Bi2O2S [Pnnm]; DFT-r2SCAN; 3p orbital population per S atom (occupied states): 4.9; sulfur 3p band centre (filled states only, valence band top at zero): -1.19 eV
AuBaF$_6$H [#2]; r2SCAN shifted to the HSE06 gap; direct absorption onset at α = 1 μm⁻¹: 5.02 eV; calculated energy difference ΔE (absorption onset minus band gap): 0.28 eV; direct absorption onset at α = 10 μm⁻¹: 6.68 eV; 589 nm absorption coefficient due to k-conserving transitions: 0.00 per μm; photovoltaic efficiency limit of a 0.5 μm film from direct optical transitions: 0.0 %
CaGaPt [#194]; DFT-r2SCAN; abs(C$_Q$) for Ga: 65.5 MHz; highest ν$_{NQR}$(Ga): 32.8 MHz
NiCl$_2$·2H$_2$O [#12]; r2SCAN+U+rVV10; m*$_h$,∥c: 0.52 m0